[PBE0-D3(BJ) on r²SCAN+rVV10 geometries] carbon-doped oxide (SiCOH) with two CH3 for every three Si (amorphous Si₂₇C₁₈O₄₅H₅₄ model), reaction Si-O + NH3 → Si-NH2 + H-O of one molecule with one Si-O bond, at one 1.61 Å bond picked as typical, with the attacked Si bonded to 4 O, and the leaving O to 2 Si at an angle of 139° to the bond (remark: barely checked against measurements; the glass is a bond-switching model; probably about 0.2 eV too low, to judge by coupled cluster on molecules): transition-state energy (relative to the free gas and the empty glass) = 1.75 eV, activation barrier (from the molecule's lowest state beside the bond) = 1.92 eV
[r²SCAN+rVV10 with HSE06 band edges] zinc-blende indium antimonide, substitutional sulfur impurity at the antimony site, with the pure elements as reservoirs (remark: an unsure finite-size correction; not checked against measurements): formation energy with Fermi level in mid gap = -0.60 eV, most stable charge with Fermi level in mid gap = 1 e
[binary-encounter-Bethe (BEB) theory on Hartree-Fock orbitals with an ωB97M-V threshold] gaseous W(iPr)F5, name: pentafluoro(isopropyl)tungsten (remark: not checked against measurements; Hartree-Fock's electronic state may differ from DFT's): peak total electron-impact ionization cross section = 15.0 Å², electron energy at the peak of the ionization cross section = 103 eV
[r2SCAN] bare α-Al2O3(0001), recoil ejection of O from the surface, kick 25° from the outward normal at a random open azimuth to the O atom, which has 3 O-Al bonds to the surface and lies 0.14 Å below the highest atom, 1.37 nm² cell at 0 K (remark: not checked against measurements): frozen-atom removal energy (to take neutral O far away with every atom frozen) = 9.41 eV